DFT results

Crystal  Symmetry  System  Functional  Remark  Result
wurtzite aluminium nitride  -  Ge on the Al site, charge -1  r²SCAN + T-matrix  not checked against measurements; the defect's scattering is probably a little low; a charged defect's resonance can depend on the cell's size  f_res,min from the phonon scattering phase shifts, sharp or broad resonance 2.8 THz
non-crystalline SrTiO3  -  reaction Sr-O + HCl → Sr-Cl + H-O of one molecule with one Sr-O bond, at one 2.48 Å bond picked as typical, with the attacked Sr bonded to 6 O, and the leaving O to 1 Ti and 3 Sr at angles of 99°, 110° and 149° to the bond  r²SCAN+rVV10  this method missed its lab check on reaction energies; a learned potential made the glass; other bonds change too; the search is unsure in glasses with a metal; the molecule falls apart with no barrier; the attacked bond doesn't fully break  change in Gibbs free energy on reaction at 1 bar per gaseous species and 25 °C 0.22 eV; change in Gibbs free energy on reaction at 1 bar per gaseous species and 400 °C 0.80 eV; change in Gibbs free energy on reaction at 1 bar per gaseous species and 900 °C 1.54 eV
bilayer of a-SiO2 on top of a-InGaZnO4  -  In atom (bonded to 4 O at 2.08 to 2.14 Å and 1 Cl at 2.57 Å; bonded to the added Cl; 0.6 Å into the amorphous InGaZnO4 from the interface) at an O vacancy with added Cl (charge +1; 1.5 Å into the amorphous InGaZnO4 from the interface) in a stack  HSE  one small model of the interface  IAO partial charge on In in the ground state 1.21 e
gaseous SeCl(OSiMe3)  -  name: chloro(trimethylsiloxo)selenium  PBE0-D3(BJ)//ωB97X-D3(BJ)  not checked against measurements  IE_v 8.50 eV; first adiabatic ionization energy 8.03 eV; EA (vertical) 0.19 eV; EA_adiab 1.84 eV; vertical detachment energy (VDE) of the anion 3.38 eV
rutile stannic oxide  P42/mnm  Ir on the Sn site, charge +1, spin 1, about D2h symmetry, nucleus: Sn with 6 O at 2.06 to 2.12 Å, 3.73 Å from the atom with the most spin, mean of 4 alike  HSE  the isotropic part lacks core polarization  smallest-magnitude principal value of the ¹¹⁹Sn hyperfine tensor 13.6 MHz; A(¹¹⁹Sn) principal value (middle in magnitude) 13.8 MHz; principal ¹¹⁹Sn hyperfine coupling constant of largest magnitude 14.9 MHz
CHCHC* → CHC* + CH* step on a mixed Ru/Si-terminated CsCl-type RuSi(110) slab carrying 14.4 extra Si atoms per nm²  -  0.97 nm² cell  harmonic transition-state theory on rev-vdW-DF2  this method missed its lab check on clean surfaces' barriers; the barrier may be far too high, as the path may not begin at the reactant's lowest pose; the surface itself rearranges  log10 of the rate constant of the forward reaction in s⁻¹ at 200 °C -7.4; log10 of the rate constant of the forward reaction in s⁻¹ at 300 °C -3.8; log10 of the rate constant of the forward reaction in s⁻¹ at 400 °C -1.3
amorphous In-Ga-Zn oxide (In:Ga:Zn = 2:3:1)  -  Zn atom (bonded to 4 O at 1.90 to 2.14 Å), defect-free, quenched sample 5  r²SCAN with semicore states  such values missed their lab check; a learned potential made the glass  C_Q (e²qQ/h) of ⁶⁷Zn -33.3 MHz
a-In–Ga–Zn–O with cation ratio In:Ga:Zn = 1:4:1  -  Ga atom (neighbours O at 1.77, 1.83, 1.85 and 2.10 Å; nearest metal Ga at 2.79 Å; 2.94 Å from the defect) at an O vacancy (charge +2; the missing O was bonded to 3 Ga; nearest metals Ga at 2.3 Å, Ga at 2.3 Å, Ga at 2.9 Å, Zn at 3.0 Å and Ga at 3.0 Å)  r²SCAN  such values missed their lab check; a learned potential made the glass; includes a lasting rearrangement of the glass  ⁷¹Ga QCC (C_Q) 35.2 MHz; quadrupolar asymmetry 0.75
hexagonal tantalum mononitride (TaN)  P-62m  ε-phase structure, in shear on (01-10) along [2-1-10], other stresses relaxed  RPBE  not checked against measurements  engineering shear strain γm corresponding to the stress maximum 25.4 %
the reaction Si3H8* + Cl* → SiH3SiH2SiH2* + HCl* on Ni/Si-terminated NiSi(111) precovered with 6.9 Cl per nm²  -  1.16 nm² cell  r²SCAN+rVV10//rev-vdW-DF2  the same calculation in rev-vdW-DF2 missed its lab check on clean surfaces' barriers; the surface itself rearranges  ETS − E(separately adsorbed products) 0.76 eV
a-In–Ga–Zn–O with cation ratio In:Ga:Zn = 3:1:1  -  O atom (bonded to 1 In, 1 Ga and 2 Zn; to 1 In, 1 Ga and 1 Zn without the defect; 2.37 Å from the defect) at an O vacancy holding one H (charge +1; as H on metal; the missing O was bonded to 2 In, 1 Ga and 1 Zn; nearest metals Ga at 1.8 Å, Zn at 2.3 Å, In at 2.6 Å, In at 2.9 Å and In at 3.1 Å)  r²SCAN  not checked against measurements; a learned potential made the glass; without the cell's charged background, about 0.2 eV higher per unit of positive charge; with the core hole its sign may differ  initial-state O 1s core-level binding energy shift relative to the O average in the defect-free film 0.03 eV; initial-state chemical shift of the O 1s XPS binding energy from the same atom's defect-free value 0.20 eV
Zn(OH)(H2O)2–TeH + H2O (aqueous Zn–Te cleavage, ZnTe cluster model)  -  3 further explicit waters, in pure water, hydrolysis  PBE0-D3(BJ)/SMD//B3LYP-D4  this method missed its lab check; includes the metal's uptake of water; the metal may hold too few waters  G_rel of the reactant complex (RC) at 25 °C, with the infinitely separated reactants set to zero -14.8 kJ mol⁻¹; Gibbs free energy change from the separated reactants to the product complex at 25 °C 36.4 kJ mol⁻¹
clean (111) surface of copper  -  Zn atom (bonded to 2 C, and to 2 Cu of the surface) of intact adsorbed ZnEt2, coverage 0.67 per nm²  PBEsol ΔSCF on r²SCAN+rVV10 geometries  its lab check passed, but had no case like this; its calibration, in a metal, may not carry over; at best metastable, as a reacted form is lower  Zn 2p3/2 binding energy (referenced to the Fermi level, calibrated to one measured line) 1021.15 eV
monoclinic Al3N4Y  Cm  Pt on the Al site, an ordered alloy, on the 2a site with 4 N neighbours at a mean 1.95 Å  DD-RSH-CAM  -  zero-phonon line for hole capture in charge state -1 2.24 eV; reorganisation energy λ for hole capture by a centre of charge -1 0.65 eV; average phonon energy ⟨ħω⟩ for hole trapping at a defect of charge -1 59 meV; classical NMP hole-capture barrier (initial charge state -1) 0.98 eV; emission peak energy for radiative hole capture in charge state -1 1.59 eV; spectral width of the emission at room temperature (h⁺ capture, initial q = -1) 0.51 eV
beta-gallia  C2/m  Be on the Ga site paired with the H interstitial, charge +1, spin 1/2, on the Ga site with 4 O at a mean 1.84 Å, about C1 symmetry, nucleus: Ga with 4 O at 1.81 to 1.93 Å, 1.93 Å from the atom with the most spin  DD-PBE0 on HSE06 geometries  -  e²qQ/h for ⁶⁹Ga 31.1 MHz; ∫(ρ↑ − ρ↓) dV over the atom's Voronoi cell -0.007 electrons
the gas-phase abstraction Rh(MeCp)(chd) + Cl → Rh(cyclo[CH2CHCHCHCHCH])(MeCp) + HCl  -  chd: 1,3-cyclohexadiene  PBE0-D3(BJ)//ωB97X-D3(BJ)  the same calculation in ωB97M-V missed its lab check on activation energies; the saddle lies below the separated products  ΔH‡ (298 K, doublet path, vs. separated reactants) -91.0 kJ mol⁻¹